compound; functional; shortest distance across the interface [Å]
GaAs(111)A covered by AgBr(111), coincidence cell 4; r²SCAN+rVV10; 2.39